First-principles data

Crystal & Space group & Theory & Remark & Result \\
\hline
K$_2$PdF$_3$Cl & Amm2 & mBEEF & doubtful & hole mass (harmonic mean over directions) 1.967 m_e \\
AgLi$_4$NBr$_2$ & R$\bar{3}$m & r2SCAN & - & hole mass (harmonic mean over directions) 0.990 m_e \\
HgZn$_3$Se$_4$ & P3m1 & PBEsol & doubtful: the gap is so narrow that the bands may be inverted & hole mass (harmonic mean over directions) 0.111 m_e \\
Mg2Zn3Se3S2 & Cm & LDA & - & hole mass (harmonic mean over directions) 0.362 m_e \\
MgHfIrTl & F$\bar{4}$3m & rSCAN & - & hole mass (harmonic mean over directions) 0.469 m_e \\
CaZn$_3$S$_2$Se$_2$ & Amm2 & r2SCAN+rVV10 & - & hole mass (harmonic mean over directions) 0.515 m_e \\
Mg$_3$Zn$_4$Te$_7$ & R3m & r2SCAN & - & hole mass (harmonic mean over directions) 0.351 m_e \\
CsRbNaAlH$_6$ & F$\bar{4}$3m & r2SCAN & - & hole mass (harmonic mean over directions) 1.171 m_e; highest zone-centre vibration of the computed cell 1467 cm⁻¹; energy of mixing from Rb2NaAlH6 and Cs2NaAlH6 in the Fm-3m structure 4.424 meV/atom \\
Pt$_3$S$_5$O & R3 & HSE06+D3(BJ) & doubtful & hole mass (harmonic mean over directions) 0.599 m_e \\
BaSr$_2$O$_3$ & Immm & WC & doubtful & hole mass (harmonic mean over directions) 1.261 m_e \\
AlVO$_4$ (aluminum vanadate) & F$\bar{4}$3m & EV93 & doubtful & hole mass (harmonic mean over directions) 1.923 m_e \\
Na2SrBr4 & C2/m & PBEsol+D3 & - & hole mass (harmonic mean over directions) 1.559 m_e \\
Cs$_2$CaI$_3$Cl & Immm & r2SCAN & doubtful & hole mass (harmonic mean over directions) 1.599 m_e \\
In2Al3P5 & I-4m2 & LDA & - & hole mass (harmonic mean over directions) 0.281 m_e; shear modulus (Hill average) 41.97 GPa; Young's modulus (Hill average) 107.5 GPa; elastic constant C11 146.7 GPa; elastic constant C12 36.22 GPa \\
CsScS$_2$ & P$\bar{3}$m1 & OFR2 & - & hole mass (harmonic mean over directions) 0.523 m_e \\
Bi$_4$SSe$_5$ & C2/m & vdW-DF & doubtful: the gap is so narrow that the bands may be inverted & hole mass (harmonic mean over directions) 0.657 m_e \\